Calculated properties

Formula  Symmetry  System  observed  Theory  Remark  Result
TaAu5  C2/m  -  -  HSE06 hybrid DFT  -  enthalpy of formation 0.04 eV atom⁻¹
VFe2Ni  P4/mmm  at 2.5 GPa  -  r2SCAN meta-GGA  doubtful  atomic volume 11.5 Å3/atom
LiYSe2  P3m1  -  -  DFT (PBEsol)  -  mh* (harmonic average over directions) 0.440 m_e; G_VRH 10.14 GPa; VRH Young's modulus 28.07 GPa; elastic tensor component C11 85.12 GPa; elastic tensor component C12 24.46 GPa
Cu2Se  Pn-3m  -  Cu2Se (phase not stated): density 6.84 g/cm³ (294 K)  HSE06 hybrid DFT  -  cell length a 5.244 Å; ρ 4.745 g cm⁻³; average nearest-neighbour interatomic distance 2.271 Å; average distance between Se and its 4 nearest neighbours 2.271 Å